Simulation summary

Compound & Space group & Theory & Remark & Result \\
\hline
hexagonal NbSnSe$_{2}$ & P$\bar{6}$m2, no. 187 & MACE-MPA-0 (machine-learned potential) & - & ω$_{max}$(Γ) of the simulation cell 299.8 1/cm \\
tetragonal ordered Cd$_{0.5}$Hg$_{0.5}$S & I$\bar{4}$2d, no. 122 & Stillinger-Weber (force field) & - & ω$_{max}$(Γ) of the simulation cell 366.7 1/cm \\
Al4SeS5 & Cm & r2SCAN+D3(BJ) & - & ω$_{max}$(Γ) of the simulation cell 541.0 1/cm; mixing energy relative to Al$_{2}$Se$_{3}$ and Al$_{2}$S$_{3}$ in the P3m1 structure 1.141 meV atom⁻¹ \\
monoclinic KHO & P2$_{1}$, no. 4 & r²SCAN & - & ω$_{max}$(Γ) of the simulation cell 3581 1/cm \\
triclinic AgTlSnCl$_{3}$F$_{3}$ & P1, no. 1 & r²SCAN & - & ω$_{max}$(Γ) of the simulation cell 517.5 1/cm; mixing energy relative to AgTlSnF$_{6}$ and AgTlSnCl$_{6}$ in the P312 structure -24.74 meV atom⁻¹ \\
hexagonal CrNiP & P$\bar{6}$2m, no. 189 & SevenNet-l3i5 (machine-learned potential) & - & ω$_{max}$(Γ) of the simulation cell 406.5 1/cm \\
hexagonal NbAg$_{2}$ & P6/mmm, no. 191 & MACE-MPA-0 (machine-learned potential) & - & ω$_{max}$(Γ) of the simulation cell 185.7 1/cm \\
Lu2PdZnO6 & R-3 & HSE06 & - & ω$_{max}$(Γ) of the simulation cell 661.9 1/cm \\
tetragonal SrO & P4/nmm, no. 129 & LDA & - & ω$_{max}$(Γ) of the simulation cell 432.2 1/cm \\
orthorhombic HgTe & Pnma, no. 62 & LDA & - & ω$_{max}$(Γ) of the simulation cell 155.7 1/cm \\
cubic MoSe$_{3}$ & Im$\bar{3}$, no. 204 & GFN1-xTB (tight binding) & - & ω$_{max}$(Γ) of the simulation cell 240.0 1/cm \\
CsRb3O4 & C2 & r²SCAN & - & ω$_{max}$(Γ) of the simulation cell 827.2 1/cm; mixing energy relative to CsO and RbO in the Cmce structure 4.639 meV atom⁻¹ \\
orthorhombic Ca$_{2}$FeO$_{3}$ & Immm, no. 71 & SevenNet-0 (machine-learned potential) & not the ground state & ω$_{max}$(Γ) of the simulation cell 466.7 1/cm \\
monoclinic TeOS & P2$_{1}$/m, no. 11 & HSE06+D3(BJ) & - & ω$_{max}$(Γ) of the simulation cell 649.9 1/cm \\
cubic ordered K$_{1.25}$Li$_{0.75}$O & P$\bar{4}$3m, no. 215 & LDA & - & ω$_{max}$(Γ) of the simulation cell 425.7 1/cm \\
AlGa3S6 & P1 & r²SCAN & - & ω$_{max}$(Γ) of the simulation cell 496.0 1/cm; mixing energy relative to Ga$_{2}$S$_{3}$ and Al$_{2}$S$_{3}$ in the Cc structure 1.869 meV atom⁻¹ \\
rhombohedral Ba$_{3}$TaNbO$_{8}$ & R3m, no. 160 & r²SCAN & - & ω$_{max}$(Γ) of the simulation cell 878.0 1/cm \\
CdTi2O5 & Cmcm & SevenNet-0 (machine-learned potential) & - & ω$_{max}$(Γ) of the simulation cell 947.6 1/cm \\
monoclinic ordered Mg$_{0.25}$Cd$_{0.75}$Se$_{0.25}$Te$_{0.5}$S$_{0.25}$ & Pm, no. 6 & HSE06 & - & ω$_{max}$(Γ) of the simulation cell 329.5 1/cm; mixing energy relative to MgCd$_{3}$SeTe$_{3}$ and MgCd$_{3}$SeS$_{3}$ in the Amm2 structure 28.68 meV atom⁻¹ \\
Ge-IV & - & Tersoff (force field) & - & ω$_{max}$(Γ) of the simulation cell 300.1 1/cm \\
triclinic ZnTlAlSe$_{2}$STe & P1, no. 1 & HSE06 & - & ω$_{max}$(Γ) of the simulation cell 412.8 1/cm; mixing energy relative to ZnTlAlSe$_{3}$Te and ZnTlAlS$_{3}$Te in the P1 structure -1.133 meV atom⁻¹ \\
Zn2Ge & Fm-3m & PET-OMAD-S (machine-learned potential) & - & ω$_{max}$(Γ) of the simulation cell 199.0 1/cm \\
monoclinic InGaAlPTe$_{3}$ & Cm, no. 8 & LDA & doubtful: differences from other cells or methods may come from unequal k-meshes, smearings or other settings & ω$_{max}$(Γ) of the simulation cell 386.2 1/cm \\
tetragonal ordered In$_{2}$GeTe$_{0.5}$S$_{0.5}$ & I$\bar{4}$, no. 82 & SOGGA & - & ω$_{max}$(Γ) of the simulation cell 242.8 1/cm \\